Simulation summary

formula	system	theory	remark	Rh 3d5/2 XPS peak position on a Fermi-referenced binding-energy scale calibrated with one measured line [eV]	rhodium 3d5/2 core-electron binding energy shift (ΔCEBE) from the same level in the substrate [eV]
Rh(111) (clean surface)	surface Rh atom (bonded to 9 Rh, and to C of the adsorbate; 0.1 Å above the adsorbate-free surface's top heavy atom; one of 3 alike) beside reacted COS (split into CO (on Rh) and S (on Rh)), at a coverage of 1.01/nm²	PBEsol ΔSCF on r2SCAN+rVV10 geometries	its lab check passed, but had no case like this; other products may be lower	306.88	-0.33